{"formula": "Rb2HoTmS4", "sg": "P2/m", "xc": "r2SCAN+rVV10 shifted to the HSE06 gap", "n(589 nm, E ⊥ ab)": 2.18, "index of refraction along b at a wavelength of 589 nm": 2.28, "refractive index n_a at 589 nm": 2.28}
{"formula": "Bi4O4ICl3", "sg": "No. 99", "xc": "r2SCAN+rVV10 shifted to the HSE06 gap", "refractive index at 589 nm (E ⊥ c)": 2.62, "refractive index n in the crystallographic c direction at λ = 589 nm": 2.42}
{"formula": "Li3FeV(PO4)2(OH)2", "sg": "P1", "xc": "r2SCAN+U shifted to the HSE06 gap", "refractive index n at 37° from [010] (λ = 589 nm)": 1.71, "refractive index at 589 nm for light polarized at 36° to a": 1.74, "principal index of refraction at λ = 589 nm with vibration direction 14° from c": 1.81}
{"formula": "K2Ag2US4", "sg": "No. 12", "xc": "r2SCAN shifted to the HSE06 gap", "refractive index at 589 nm for light polarized at 8° to a": 2.19, "refractive index (589 nm, nearly ⊥ ab plane)": 2.38, "index of refraction along b at a wavelength of 589 nm": 2.44}
{"formula": "Tl2SrCeS4", "sg": "No. 10", "xc": "r2SCAN+rVV10 shifted to the HSE06 gap", "refractive index at 589 nm for light polarized at 33° to a": 2.78, "index of refraction along b at a wavelength of 589 nm": 2.98, "principal index of refraction at λ = 589 nm with vibration direction 15° from c": 3.17}
{"formula": "La2GeAt2", "sg": "No. 166", "xc": "r2SCAN shifted to the HSE06 gap+SOC", "refractive index at 589 nm (E ⊥ c)": 2.21, "refractive index n in the crystallographic c direction at λ = 589 nm": 2.92}
{"formula": "platinum triiodide (PtI3)", "sg": "No. 15", "xc": "r2SCAN+rVV10 shifted to the HSE06 gap", "principal index of refraction at λ = 589 nm with vibration direction 22° from c": 3.61, "index of refraction along b at a wavelength of 589 nm": 4.04, "refractive index at 589 nm for light polarized at 33° to a": 3.74}
{"formula": "C9H13CuIN9S3", "sg": "No. 2", "xc": "r2SCAN+rVV10 shifted to the HSE06 gap", "refractive index at 589 nm for light polarized at 30° to a": 1.89, "principal index of refraction at λ = 589 nm with vibration direction 33° from c": 2.01, "refractive index n at 23° from [010] (λ = 589 nm)": 2.09}